First-principles data

We ran r2SCAN+rVV10 on a gain peak (mostly the symmetric C-O stretch of O bonded to C and Hf) in the infrared difference spectrum (after less before, reacting groups only, field normal to the surface, 20 cm-1 line width) of the step OH* + CF3COOH → O2CCF3* + H2O on hydroxylated monoclinic HfO2(-111) slab carrying 2.3 bridging and 2.3 terminal OH groups per square nanometer (simulation cell of 1.3 nm²) (remark: not checked against measurements; the product may have lower forms) and found that its infrared intensity gained (per cell, as that of one line of the same height) is 37 km/mol.
We ran B3LYP-D4/C-PCM on the aqueous Hf(OH)3-OHf(OH)3 + HF2⁻ reaction (Hf–O cleavage, HfO2 cluster model) (no further explicit waters, etchant at 1 mol/L, a path on which the metal first binds the new group) (remark: this method missed its lab check; the metal has fewer neighbors than in many solids, so may react far more easily than its film; the metal may hold too few waters; with so few waters the separated reactants lie too high, so the etchant seems too reactive; ωB97M-V's barriers on metals are below measured ones; forms with a further bridge, which can be much lower, were left out) and found that its Gibbs energy rise at 25 °C (between the two points that set ωB97M-V's barrier) is 63.2 kJ/mol.